First-principles data

Task: estimate the r2SCAN meta-GGA result for In substituting for Si at the C core of a 90° Shockley partial in SiC [F-43m, No. 216] (Burgers vector 1/6⟨112⟩, line along ⟨110⟩, glide plane (111), core structure: glide set, with the double-period reconstruction, one defect per 12.3 Å of line).
Answer: In nearest-neighbour distance at the dislocation core (q = -1) 2.15 Å, q_Löwdin(In) at the dislocation core, defect charge q = -1 0.69 e, distance from the dislocation core center to the most stable site, q = -1 3.6 Å and ΔV/V (Voronoi) of its most favorable site in the clean core (q = -1) 6.6 %